According to DFT (PBEsol), a neutral Ge-on-Si antisite in SiGe in Imm2 (32-atom cell) has an average nearest-neighbor outward relaxation at the defect site of 0.040 Å and a largest displacement magnitude among host-lattice atoms of 0.047 Å.
According to DFT (PBE), a neutral W-on-Ru antisite (site 2 of 2) in WMoRu6 in P-6m2 (24-atom cell) has an average nearest-neighbor outward relaxation at the defect site of 0.019 Å and a largest displacement magnitude among host-lattice atoms of 0.113 Å.
At the DFT (PBE) level, a neutral vanadium vacancy (Vac_V) in FeMnV₂ in P4/mmm, No. 123 (32-atom cell) shows an average nearest-neighbor outward relaxation at the defect site of 0.007 Å and a largest displacement magnitude among host-lattice atoms of 0.085 Å.
At the rev-vdW-DF2 level, a neutral Se vacancy (site 5 of 6) in WMoSe3Te in P3m1 (36-atom cell) shows an average nearest-neighbor outward relaxation at the defect site of -0.072 Å and a largest displacement magnitude among host-lattice atoms of 0.080 Å.